Formula	Space group	System	Functional	Remark	Result	lab value
Pb4OSe3	No. 221	(221) surface	r²SCAN+rVV10	perhaps lowered by a distortion	specific surface energy 0.23 J/m2	-
GdTi4Fe5	No. 83	-	r²SCAN	-	bulk modulus K 91 GPa	-
Zr3BN5	P21/m	-	r²SCAN	-	D_calc 5.55 g cm⁻³; energy relative to the most stable decomposition products 90 meV/atom; E_coh per atom 6.87 eV per atom	-
MgB2C6	No. 14	-	r²SCAN	-	heat of formation -0.07 eV per atom	-
Ge2TaSe4	No. 156	-	r²SCAN+rVV10	-	D_calc 6.76 g cm⁻³; energy relative to the most stable decomposition products 23 meV/atom; E_coh per atom 4.41 eV per atom; DOS(EF) 0.31 per eV per atom	-
Ti4O3N	No. 221	-	r²SCAN	-	total magnetic moment per atom 0.03 μB per atom	-
LiFeAl3As4	No. 160	-	r²SCAN	-	D_calc 3.92 g cm⁻³; energy relative to the most stable decomposition products 113 meV/atom; E_coh per atom 3.63 eV per atom	-
WNF	No. 143	-	r²SCAN	-	D_calc 10.16 g cm⁻³; energy relative to the most stable decomposition products 24 meV/atom; E_coh per atom 5.96 eV per atom; DOS(EF) 0.04 per eV per atom	-
PtHfTeSe6	P1	-	r²SCAN	-	volume 28.8 Å^3/atom	-
Ba3MoSe5	No. 189	-	r²SCAN	-	D_calc 5.91 g cm⁻³; E_coh per atom 4.41 eV per atom; DOS(EF) 0.004 per eV per atom	-
AuInMoS4	No. 4	-	r²SCAN+rVV10	-	total magnetic moment per atom 0.00 μB per atom	-
Ni5P4	No. 160	-	r²SCAN	-	total magnetic moment per atom 0.00 μB per atom	-
TiVMn3Sn	No. 156	-	r²SCAN	-	volume 15.3 Å^3/atom	-
CrAu7Bi	No. 99	-	r²SCAN	-	heat of formation 0.06 eV per atom	-
Ga3Al10O17	No. 63	-	r²SCAN	-	total magnetic moment per atom 0.00 μB per atom	-
LiZn2ScS4	P3m1	-	r²SCAN	-	D_calc 3.28 g cm⁻³; energy relative to the most stable decomposition products 36 meV/atom; E_coh per atom 4.01 eV per atom	-
BaZnSnSe4	I-4	-	r²SCAN	-	D_calc 4.80 g cm⁻³; energy relative to the most stable decomposition products 13 meV/atom; E_coh per atom 3.54 eV per atom	BaZnSnSe4 (orthorhombic): density 5.081 g/cm³ (calculated from X-ray cell)
Cu5Se3	No. 18	-	r²SCAN+rVV10	-	D_calc 6.96 g cm⁻³; energy relative to the most stable decomposition products 27 meV/atom; E_coh per atom 3.74 eV per atom; DOS(EF) 0.70 per eV per atom	-
LaCuSiTe4	Cc	-	r²SCAN+rVV10	-	D_calc 5.79 g cm⁻³; energy relative to the most stable decomposition products 49 meV/atom; E_coh per atom 4.03 eV per atom	-
LuMoGe	Pnma	-	r²SCAN	-	total magnetic moment per atom 0.00 μB per atom	-
Lu2ZrO5	No. 2	-	r²SCAN	-	volume 13.1 Å^3/atom	-
ZnGa2SnO6	No. 186	no spin	r²SCAN	-	volume 11.2 Å^3/atom	-
BaMg2Sn	No. 129	-	r²SCAN	-	D_calc 4.09 g cm⁻³; energy relative to the most stable decomposition products 22 meV/atom; E_coh per atom 2.68 eV per atom; DOS(EF) 0.18 per eV per atom	-
Lu2Co15Ru2	No. 166	-	r²SCAN	-	total magnetic moment per atom 1.48 μB per atom	-